First-principles data

Ti2Ni-type PtHf₂
functional: r²SCAN
E_form: -0.85 eV atom⁻¹

IrZr₂Ge₂ (No. 12)
functional: r²SCAN
E_form: -0.89 eV atom⁻¹

Nb₂AuAgS₄ (No. 164)
functional: r²SCAN
E_form: -0.95 eV atom⁻¹

Pt₃Cs₂O₈ (No. 12)
functional: r²SCAN
E_form: -0.89 eV atom⁻¹

GaAuSc (No. 187)
functional: r²SCAN
E_form: -0.80 eV atom⁻¹

ScZr2Ge2 (P4/mbm)
functional: r²SCAN
E_form: -0.87 eV atom⁻¹

Zr5Pb3Sn (P63/mcm)
functional: r²SCAN
E_form: -0.46 eV atom⁻¹

CuRh₉Nb₂ (No. 123)
functional: r²SCAN
E_form: -0.36 eV atom⁻¹

OsK₂O₄ (No. 12)
functional: r²SCAN
E_form: -1.51 eV atom⁻¹

Ag₃CuLa₄ (No. 123)
functional: r²SCAN
E_form: -0.22 eV atom⁻¹

FrRbTe2 (Pnma)
functional: r2SCAN+rVV10
E_form: -0.99 eV atom⁻¹

Pd₃CeBa₄O₁₂ (No. 12)
functional: r²SCAN
E_form: -2.13 eV atom⁻¹

Ba5Mg (Cmmm)
functional: r²SCAN
E_form: 0.04 eV atom⁻¹

Tl₆Se₂IBr₂ (No. 12)
functional: r2SCAN+rVV10
E_form: -0.56 eV atom⁻¹

Hf3Zr4P8 (C2/m)
functional: r²SCAN
E_form: -1.37 eV atom⁻¹

NpCrSr₂O₆ (No. 87)
functional: r2SCAN+U
E_form: -3.16 eV atom⁻¹

W₅Ta₄ (No. 164)
functional: r²SCAN
E_form: -0.11 eV atom⁻¹

MgAgNa₂Br₅ (No. 36)
functional: r2SCAN+rVV10
E_form: -1.42 eV atom⁻¹

Co3Be2Si (P-3m1)
functional: r²SCAN
E_form: -0.43 eV atom⁻¹

Sr2CeTi2O7 (I4/mmm)
functional: r2SCAN+U
E_form: -3.42 eV atom⁻¹

Ga₂Cu₂CaSr (No. 164)
functional: r²SCAN
E_form: -0.31 eV atom⁻¹

CeTe₂O₆ (No. 14)
functional: r²SCAN
E_form: -1.95 eV atom⁻¹

ZnAu₂Mg₂ (No. 71)
functional: r²SCAN
E_form: -0.44 eV atom⁻¹

VCdF₆ (No. 2)
functional: r2SCAN+U
E_form: -2.83 eV atom⁻¹

Co₃Si (No. 140)
functional: r²SCAN
E_form: -0.13 eV atom⁻¹

AmNaPO₄ (No. 156)
functional: r²SCAN
E_form: -2.68 eV atom⁻¹

AuAc₃SiS₇ (No. 173)
functional: r2SCAN+rVV10
E_form: -1.90 eV atom⁻¹

Ni₃Te₄ (No. 227)
functional: r²SCAN
E_form: -0.22 eV atom⁻¹

Sc5Co4Cu (P4/mmm)
functional: r²SCAN
E_form: -0.29 eV atom⁻¹

AuAg₃SeS (No. 199)
functional: r²SCAN
E_form: -0.14 eV atom⁻¹

ScHfAg6 (Pmm2)
functional: r²SCAN
E_form: -0.10 eV atom⁻¹

Cu₂Ni₅La₄ (No. 10)
functional: r²SCAN
E_form: -0.21 eV atom⁻¹